According to rev-vdW-DF2//r2SCAN+rVV10, the reaction O-H* + MoO2Cl2 → O-MoO2Cl* + HCl at a full inhibitor layer of CF3C2H4SH (bound by CF3C2H4SH + OH* → C3H4SF3* + H2O; 2.7 per nm²), less one molecule per cell, on amorphous Al₂O₃ with 7.2 OH per 100 Å² of surface (supercell area of 1.11 nm²) (remark: not checked against measurements; from a constrained structure, not a true saddle; one patch of a glass that a learned potential made; the slab has a lower form) has an energy of the transition state with respect to the separated reactants of 0.08 eV and a barrier height measured from the adsorbed state of 1.24 eV. At the GGA-PBEsol level, W_5/θ-TaN(0001):NH (1 ML, on the next N sites) (minimum-energy piled-up or vertical arrangement) (remark: an idealized termination) shows a shortest W-W distance in the cluster of 2.25 Å, a closest contact with a surface N atom of 2.09 Å, an overall charge state of the cluster from Bader charge analysis of 2.17 e, a sum of the Hirshfeld spin moments of the cluster atoms of 0.0 μB and an adhesion energy of the cluster to the support, without cluster relaxation energy (positive = attractive) of 7.63 eV. According to transition-state theory on r2SCAN+rVV10, a W adatom on Ta(110) (remark: this method missed its lab check on barriers) has a surface-diffusion hop rate per path, lowest-barrier direction, 25 °C of 0.11 s⁻¹, a surface-diffusion hop rate per path, lowest-barrier direction, 100 °C of 52 s⁻¹, a surface-diffusion hop rate per path, lowest-barrier direction, 250 °C of 58000 s⁻¹ and a surface-diffusion hop rate per path, lowest-barrier direction, 400 °C of 2.8e+06 s⁻¹. At the DD-RSH-CAM level, tungsten incorporated on the dysprosium sublattice in bixbyite dysprosia (site 8a, first coordination shell 6 × O, average site–O distance 2.28 Å) shows a highest stable charge q of 3 e and a lowest charge state that is stable of -1 e.